{"formula": "BaIn2O4", "sg": "P21/c", "case": "element: O, hole: whole", "xc": "r2SCAN, with a whole hole", "O K-edge E_0 (first inflection, FCH) [eV]": 531.6, "position of the lowest-energy peak in the oxygen K-edge X-ray absorption spectrum calculated with a full 1s core hole [eV]": 532.6, "cross-section σ at the first oxygen K-edge NEXAFS peak with a full 1s hole [Mb]": 0.986, "energy of the strongest O K-edge peak (full core hole) [eV]": 532.6}
{"formula": "quadruple perovskite Cu₃Fe₄O₁₂Sr", "sg": "Im-3, no. 204", "case": "element: O, hole: whole", "xc": "r2SCAN, with a whole hole", "remark": "may be 1 to 2 eV off in a magnet with no gap", "O K-edge E_0 (first inflection, FCH) [eV]": 528.7, "position of the lowest-energy peak in the oxygen K-edge X-ray absorption spectrum calculated with a full 1s core hole [eV]": 529.4, "energy of the strongest O K-edge peak (full core hole) [eV]": 542.5}